Calculated properties

Crystal, Symmetry, Theory, Result, experiment
ZnMnP2O7, P21/c, r2SCAN+U shifted to the HSE06 gap, energy at which direct absorption first reaches 1 per micrometre 6.30 eV; calculated energy difference ΔE (absorption onset minus band gap) 1.36 eV; energy at which direct absorption first reaches 10 per micrometre 7.71 eV; optical absorption coefficient for vertical transitions at a wavelength of 589 nm 0.00 per μm; limiting efficiency of a 0.5-micrometre-thick solar cell based on the direct absorption spectrum 0.0 %, -
lithium lanthanum orthosilicate (LiLaSiO4), "P2_1/c, no. 14", r2SCAN shifted to the HSE06 gap, long-wavelength refractive index 1.72; electronic dielectric constant 2.96; refractive index at 589 nm 1.74; optical birefringence (λ → ∞) 0.038; birefringence at a wavelength of 589 nm 0.041; Abbe coefficient 57, "LiLaSiO4 (hexagonal, nepheline type): refractive index = 1.87 (at 589 nm, in the basal plane)"
Pd3RhTe8, "C2/m, no. 12", r2SCAN+rVV10, ρλ figure of merit along the worst transport axis 32.3 ×10⁻¹⁶ Ω m², -
Sn4OSe3, Pmn21, r2SCAN+rVV10 shifted to the HSE06 gap, long-wavelength refractive index 3.40; electronic dielectric constant 11.5; refractive index at 589 nm 4.07; optical birefringence (λ → ∞) 0.056; birefringence at a wavelength of 589 nm 0.261; energy at which direct absorption first reaches 1 per micrometre 1.57 eV, -
KLiWBr6, "P-31c, no. 163", r2SCAN+U+rVV10, "ab-plane hole mass 2.7 m₀; c-axis hole mass mh,c 5.0 m₀", -
Li2(O2)Br2, "C2/m, no. 12", r2SCAN+rVV10, average electron effective mass 13.00 m₀, -
MnTaTe4, "P-3m1, no. 164", r2SCAN+rVV10, Mn 3d partial density of states at the Fermi level per eV per Mn atom 0.21; Ta 5d partial density of states at the Fermi level per eV per Ta atom 1.32; Te 5s partial density of states at the Fermi level per eV per Te atom 0.011; Te 5p partial density of states at the Fermi level per eV per Te atom 0.29, -
TiSiTe, "P4/nmm, no. 129", r2SCAN+rVV10, Ti 3d electron count per atom (filled states) 3.0; centre of gravity of the occupied Ti 3d states with respect to the Fermi energy -2.07 eV; Si 3p electron count per atom (filled states) 2.9; Te 5s electron count per atom (filled states) 1.8; centre of gravity of the occupied Te 5s states with respect to the Fermi energy -11.47 eV; Te 5p electron count per atom (filled states) 4.4, -